Calculated properties

formula, system, method, remark, result
amorphous InZnO_x (In/Zn = 5/1), "O atom (bonded to 4 In; 3.00 Å from the defect) at an O vacancy holding one H (charge -1; as H on metal; the missing O was bonded to 3 In; nearest metals In at 1.9 Å, In at 2.0 Å, In at 3.4 Å, In at 3.5 Å and Zn at 3.5 Å)", r²SCAN, "such values missed their lab check; a learned potential made the glass; it may ionize in a larger cell; metals trap two of the electrons, and in HSE06 such forms are almost never as stable as charge +1", C_Q (e²qQ/h) of ¹⁷O -2.59 MHz; asymmetry parameter η of the electric field gradient tensor 0.27
amorphous InGaO_x (In/Ga = 1/1), "O atom (bonded to 1 In and 2 Ga at 1.86 to 2.17 Å), defect-free quenched configuration #5", r²SCAN, such values missed their lab check; a learned potential made the glass, C_Q (e²qQ/h) of ¹⁷O 4.53 MHz; asymmetry parameter η of the electric field gradient tensor 0.78
amorphous 3:2:1 indium-gallium-zinc oxide, "O atom (bonded to 2 In, 1 Ga and 1 Zn at 1.86 to 2.48 Å), defect-free quenched configuration #8", r²SCAN, "such values missed their lab check; a learned potential made the glass; the sign means little, as η is near 1", C_Q (e²qQ/h) of ¹⁷O 3.76 MHz; asymmetry parameter η of the electric field gradient tensor 0.97
amorphous 1:3:6 indium-gallium-zinc oxide, "O atom (bonded to 3 Zn; 3.21 Å from the defect) at an O vacancy (charge +2; the missing O was bonded to 4 Zn; nearest metals Zn at 2.4 Å, Zn at 2.8 Å, Zn at 3.0 Å, Zn at 3.1 Å and Ga at 3.6 Å)", LAK on r²SCAN geometries, such values missed their lab check; a learned potential made the glass; includes a lasting rearrangement of the glass, C_Q (e²qQ/h) of ¹⁷O 5.03 MHz